ZrO<sub>2</sub> in the polar orthorhombic Pca2_1 phase, biaxial strain +1% in the (101) film plane, domain-wall-free polarization switching through the t-phase
functional: GGA-PBEsol
remark: not checked against measurements
energy barrier to polarisation reversal, ΔE<sub>b</sub>: 36.6 meV per formula unit
half of the polarisation reversal 2P_s along the c-axis: 51.7 μC/cm²